{"formula": "KBr2Cl", "sg": "Cm", "case": "S substituting for Br (3-fold site), 1 in 16", "xc": "DD-r2SCANH", "calculated highest occupied to lowest unoccupied eigenvalue gap [eV]": 3.438, "net spin magnetization integrated over the cell [μ_B]": 1, "largest atomic spin magnetic moment [μ_B]": 0.490}
{"formula": "In3GaP3As", "sg": "Amm2", "case": "neutral P vacancy (next to 1 Ga and 3 In), 32-atom cell", "xc": "hybrid DFT (HSE06)", "calculated highest occupied to lowest unoccupied eigenvalue gap [eV]": 0.000}
{"formula": "RbNa2Au3Bi2", "sg": "R-3m", "case": "neutral Rb vacancy, 32-atom cell", "xc": "vdW-DF3-opt2", "calculated highest occupied to lowest unoccupied eigenvalue gap [eV]": 0.000}
{"formula": "As4 Ga2 Sr3", "sg": "C2/c, monoclinic", "case": "neutral As vacancy (V_{As}) (site 2 of 2), 36-atom supercell", "xc": "GW (G0W0@r2SCAN)", "calculated highest occupied to lowest unoccupied eigenvalue gap [eV]": 0.360}
{"formula": "laitakarite (Bi4Se3)", "case": "In-on-Bi substitution (In_{Bi}) (6-fold site), 1 out of 16", "xc": "HSE12s", "calculated highest occupied to lowest unoccupied eigenvalue gap [eV]": 0.000}
{"formula": "As1 Ca1 Cu1", "sg": "P31m, trigonal", "case": "neutral Ca vacancy (V_{Ca}), 27-atom supercell", "xc": "vdW-DF-C09", "calculated highest occupied to lowest unoccupied eigenvalue gap [eV]": 0.000}
{"formula": "Mo1 S3 Se1 W1", "sg": "P-3m1, trigonal", "case": "Br-on-S substitution (Br_{S}) (site 2 of 3), 1 out of 18", "xc": "rVV10", "calculated highest occupied to lowest unoccupied eigenvalue gap [eV]": 0.000}
{"formula": "Al6 As3 P1 Sb2", "sg": "Pm, monoclinic", "case": "neutral Sb vacancy (V_{Sb}) (site 2 of 2), 24-atom supercell", "xc": "mTASK", "calculated highest occupied to lowest unoccupied eigenvalue gap [eV]": 0.000}
{"formula": "Hg3 Se4 Sn1", "sg": "I-42m, tetragonal", "case": "Al-on-Sn substitution (Al_{Sn}), 1 out of 4", "xc": "DFT (r2SCAN)", "calculated highest occupied to lowest unoccupied eigenvalue gap [eV]": 0.000}
{"formula": "Li2 Sb1", "sg": "P31c, trigonal", "case": "Cu-on-Li substitution (Cu_{Li}) (13-fold site), 1 out of 36", "xc": "DFT (PBEsol)", "calculated highest occupied to lowest unoccupied eigenvalue gap [eV]": 0.000}
{"formula": "Ge1 Si6", "sg": "R-3m, rhombohedral", "case": "Al-on-Ge substitution (Al_{Ge}), 1 out of 8", "xc": "DFT-LDA", "calculated highest occupied to lowest unoccupied eigenvalue gap [eV]": 0.000}
{"formula": "Mo2 Se3 Te1", "sg": "R3m, rhombohedral", "case": "neutral Mo vacancy (V_{Mo}) (next to 6 Se), 24-atom supercell", "xc": "N12", "remark": "doubtful: the moment doesn't fit the electron count, so bands are partly filled on this k-mesh", "calculated highest occupied to lowest unoccupied eigenvalue gap [eV]": 0.000}
{"formula": "Cl2 F1 H1 Sr2", "sg": "P-4m2, tetragonal", "case": "neutral Sr vacancy (V_{Sr}), 24-atom supercell", "xc": "DFT (r2SCAN)", "calculated highest occupied to lowest unoccupied eigenvalue gap [eV]": 1.549}
{"formula": "Hg7 S1 Te6", "sg": "I-4m2, tetragonal", "case": "neutral Hg vacancy (V_{Hg}) (site 1 of 4), 28-atom supercell", "xc": "hybrid DFT (HSE06)", "remark": "doubtful: the moment doesn't fit the electron count, so bands are partly filled on this k-mesh", "calculated highest occupied to lowest unoccupied eigenvalue gap [eV]": 0.000, "net spin magnetization integrated over the cell [μ_B]": 0.741, "largest atomic spin magnetic moment [μ_B]": 0.218}
{"formula": "Li1 Ru1 Si1 Ta1", "sg": "F-43m, cubic", "case": "neutral Si vacancy (V_{Si}), 32-atom supercell", "xc": "TPSS", "calculated highest occupied to lowest unoccupied eigenvalue gap [eV]": 0.000}
{"formula": "Si7 Sn1", "sg": "I-42m, tetragonal", "case": "Sb-on-Sn substitution (Sb_{Sn}), 1 out of 4", "xc": "DFT (PBEsol)", "calculated highest occupied to lowest unoccupied eigenvalue gap [eV]": 0.000}
{"formula": "Hg5 S3 Se3 Zn1", "sg": "P3m1, trigonal", "case": "Cl-on-S substitution (Cl_{S}) (site 3 of 3), 1 out of 9", "xc": "hybrid DFT (HSE06)", "calculated highest occupied to lowest unoccupied eigenvalue gap [eV]": 0.000}
{"formula": "As7 Ga1 In7 P1", "sg": "P1, triclinic", "case": "Sn-on-As substitution (Sn_{As}) (site 5 of 7), 1 out of 14", "xc": "hybrid DFT (HSE06)", "calculated highest occupied to lowest unoccupied eigenvalue gap [eV]": 0.000}
{"formula": "Al2 As4 B1 Ga1", "sg": "R3m, rhombohedral", "case": "neutral As-on-Al antisite defect (As_{Al}) (site 2 of 2), 32-atom supercell", "xc": "hybrid DFT (HSE06)", "calculated highest occupied to lowest unoccupied eigenvalue gap [eV]": 0.000}
{"formula": "Ge3 Si4 Sn5", "sg": "P3m1, trigonal", "case": "As-on-Ge substitution (As_{Ge}) (next to 3 Ge and 1 Sn), 1 out of 9", "xc": "DFT (r2SCAN)", "calculated highest occupied to lowest unoccupied eigenvalue gap [eV]": 0.000}
{"formula": "O6 Ru2 Sr1", "sg": "P-31m, trigonal", "case": "Mg-on-Ru substitution (Mg_{Ru}), 16.7% Mg doping", "xc": "DFT-LDA", "calculated highest occupied to lowest unoccupied eigenvalue gap [eV]": 0.000}
{"formula": "discandium trisulfide (Sc2S3)", "sg": "Fddd, orthorhombic", "case": "Ni-on-Sc substitution (Ni_{Sc}) (site 2 of 2), 1 out of 16", "xc": "B1WC", "calculated highest occupied to lowest unoccupied eigenvalue gap [eV]": 0.731, "net spin magnetization integrated over the cell [μ_B]": 1, "largest atomic spin magnetic moment [μ_B]": 0.939}
{"formula": "Se8 Ti3 Zr1", "case": "Sn-on-Ti substitution (Sn_{Ti}) in a sheet, 1 out of 9", "xc": "DFT (r2SCAN)", "calculated highest occupied to lowest unoccupied eigenvalue gap [eV]": 0.026}
{"formula": "dilithium oxide (Li2O)", "sg": "Fm-3m, cubic", "case": "Mn-on-Li substitution (Mn_{Li}), 1 out of 32", "xc": "MS1", "calculated highest occupied to lowest unoccupied eigenvalue gap [eV]": 0.000}
{"formula": "La1 N1 O2 Ti1", "sg": "P1, triclinic", "case": "As-on-O substitution (As_{O}) (site 6 of 8), 12.5% As doping", "xc": "DFT-LDA", "calculated highest occupied to lowest unoccupied eigenvalue gap [eV]": 0.000}
{"formula": "Li1 S1 Sb1", "sg": "P21/m, monoclinic", "xc": "optB88-vdW", "calculated highest occupied to lowest unoccupied eigenvalue gap [eV]": 0.000}
{"formula": "PtSiSb", "sg": "Pbca", "case": "neutral Si vacancy, 24-atom cell", "xc": "DFT (PBEsol)", "calculated highest occupied to lowest unoccupied eigenvalue gap [eV]": 0.000}
{"formula": "MgCuP", "sg": "P4/nmm", "xc": "WC", "calculated highest occupied to lowest unoccupied eigenvalue gap [eV]": 0.117}
{"formula": "TiSi3C4", "sg": "P3m1", "case": "V substituting for Ti (site 1 of 2), 25% V", "xc": "HISS", "calculated highest occupied to lowest unoccupied eigenvalue gap [eV]": 0.000, "net spin magnetization integrated over the cell [μ_B]": 1, "largest atomic spin magnetic moment [μ_B]": 0.763}
{"formula": "AgCN4H4", "sg": "P-1", "case": "neutral N-on-Ag antisite, 40-atom cell", "xc": "B3PW91", "calculated highest occupied to lowest unoccupied eigenvalue gap [eV]": 1.986, "net spin magnetization integrated over the cell [μ_B]": 2}
{"formula": "stannite-type Cu2HgSiTe4", "case": "Sn-on-Te substitution (Sn_{Te}), 1 out of 16", "xc": "hybrid DFT (HSE06)", "calculated highest occupied to lowest unoccupied eigenvalue gap [eV]": 0.000}
{"formula": "Se6 Sn1 Ti1 Zr1", "sg": "P3m1, trigonal", "case": "In-on-Sn substitution (In_{Sn}), 1 out of 4", "xc": "r2SCAN+D3(BJ)", "calculated highest occupied to lowest unoccupied eigenvalue gap [eV]": 0.000}